At the r2SCAN+U+rVV10 level, the (001) surface of TiOBr in Pmmn (ending in Br over Ti, from the bulk band edges) shows an electron affinity (EA) of 4.61 eV.

At the r2SCAN+U level, a SrNi₂F₆(101̄0) slab in P3̄1m, trigonal (Ni-terminated, with 2 F beneath, from the bulk band edges) shows an electron affinity (EA) of 2.48 eV.